Calculated properties

Q: What does ωB97X-D3(BJ) give for the reactant complex of the gas-phase protolysis Al(CH3CH(CH3)O)(CH3)2 + CH3OH → Al(CH3CH(CH3)O)(CH3O)(CH3) + CH4 (singlet)?
A: The aluminum–carbon distance for the bond that the reaction cleaves is 1.96 Å, the Al-C Mayer bond order (bond broken by the reaction) is 1.06, the hydrogen–oxygen distance for the bond that the reaction cleaves is 0.98 Å, the H-O Mayer bond order (bond broken by the reaction) is 0.90, the distance between the Al and O atoms that become bonded in the reaction is 1.99 Å and the Mayer bond index of the Al-O bond that the reaction creates is 0.46.

Task: estimate the ωB97X-D3(BJ) result for the precursor complex in the gas-phase ligand metathesis of Pt(CH2CHCH2)2 with AlH3 giving PtH(CH2CHCH2) and AlH2(CH2CHCH2) (multiplicity: singlet).
Answer: distance between the Al and C atoms that become bonded in the reaction 2.95 Å and Mayer bond index of the Al-C bond that the reaction creates 0.09

Q: What does ωB97X-D3(BJ) give for the gas-phase reaction Al(CH3CH(CH3)O)(CH3)2 + Si(NH2)(OSiH3)3 → Al(CH3CH(CH3)O)(CH3)(NH2) + Si(CH3)(OSiH3)3 (second reactant: a molecular model of an amino group on oxide; surface modeled: silicon oxynitride)?
A: The length of the reacting Al–C bond in the first reactant is 1.95 Å, the Mayer bond order of the reacting Al-C bond in the first reactant is 1.08, the Hirshfeld atomic charge on aluminum in reactant 1 is 0.61 e, the length of the silicon–nitrogen bond that reacts in the second reactant is 1.70 Å, the Mayer bond order of the reacting Si-N bond in the second reactant is 1.31 and the second reactant's Hirshfeld charge on the reaction-site silicon atom is 0.58 e.

Q: What does ωB97X-D3(BJ) give for the product complex for the gas-phase ligand-exchange reaction Pt(CH3)2(CO)2 + AlH3 → PtH(CH3)(CO)2 + AlH2(CH3) (multiplicity: singlet)?
A: The distance between the Al and C atoms that become bonded in the reaction is 1.96 Å and the Mayer bond index of the Al-C bond that the reaction creates is 1.07.

Q: What does ωB97X-D3(BJ) give for the TS for the homogeneous vapor-phase exchange of ligands that converts Al(CH3)2Cl and SnCl4 into Al(CH3)Cl2 and Sn(CH3)Cl3 (along the singlet reaction coordinate)?
A: The breaking Al–C bond length is 1.99 Å, the Mayer bond order for the Al-C bond being cleaved is 0.86, the breaking Sn–Cl bond length is 2.60 Å, the Mayer bond order for the Sn-Cl bond being cleaved is 0.48, the length of the forming Al–Cl bond is 2.23 Å and the BO_Mayer(Al–Cl) of the forming bond is 0.77.

Q: What does ωB97X-D3(BJ) give for the gas-phase reaction Al(CH3CH(CH3)O)(CH3)2 + Si(OH)3(Si(OH)3) → Al(CH3CH(CH3)O)(Si(OH)3)(CH3) + Si(OH)3(CH3) (second reactant: a molecular model of an oxygen vacancy, which is an Si-Si bond; surface modeled: silica)?
A: The length of the reacting Al–C bond in the first reactant is 1.95 Å, the Mayer bond order of the reacting Al-C bond in the first reactant is 1.08, the Hirshfeld atomic charge on aluminum in reactant 1 is 0.61 e, the second-reactant Si-Si bond length for the bond that reacts is 2.32 Å, the Mayer bond index of the reacting Si–Si bond of the second reactant is 0.88 and the second reactant's Hirshfeld charge on the reaction-site silicon atom is 0.42 e.

Q: What does ωB97X-D3(BJ) give for the product complex for the gas-phase ligand-exchange reaction PtH(CH3)(CO)2 + AlH3 → PtH2(CO)2 + AlH2(CH3) (multiplicity: singlet)?
A: The distance between the Al and C atoms that become bonded in the reaction is 1.95 Å and the Mayer bond index of the Al-C bond that the reaction creates is 1.10.

Task: estimate the ωB97X-D3(BJ) result for the reactant complex of the gas-phase ligand exchange Ru(MeCp)2 + AlCl3 → Ru(MeCp)Cl + Al(MeCp)Cl2 (singlet).
Answer: distance between the Al and C atoms that become bonded in the reaction 2.20 Å and Mayer bond index of the Al-C bond that the reaction creates 0.54